Calculated properties

| Compound | Space group | Theory | Energy of mixing ΔE_mix (reference states: LiAsSe2 and LiPSe2, both in space group C2/m) [meV atom⁻¹] |
|---|---|---|---|
| Li2AsPSe4 | Cm | GGA-PBEsol | -1.592 |